Calculated properties

crystal & functional & remark & result \\
\hline
S jump across Si⁴⁺ from O to substitutional S on the O site in amorphous SiO$_{2}$ model E (site 31, Si-O-Si bond angles of 120° and 120°) & HSE06 & - & energy change in the hop -0.803 eV; migration barrier 1.31 eV \\
Sb substituting for Si in plane 3 (site 1, 4 Si neighbors) at the a-Ti$_{0.33}$Si$_{0.67}$/Si interface, sample 4 & r²SCAN & - & volume added by the dopant 5.18 Å³; energy left once the dopant is taken out 0.00033 eV; volume change left once the dopant is taken out, in size 0.014 Å³ \\
chemisorbed oxygen on Ag(111) dosed at 400 K with 30 L of O$_{2}$ & the mean of r2SCAN and BEEF-vdW & a saddle wasn't confirmed & adsorption energy of the last O atoms -0.35 eV; mean O adsorption energy -0.422 eV \\
Σ27(115) grain boundary in Cu with C at both interstitial site 1 and the loose substitutional site (2-fold supercell) & r²SCAN & - & segregation energy per defect -0.939 eV; boundary energy -0.102 J/m²; excess volume 0.836 Å; specific resistance 0.7491 fΩ m² \\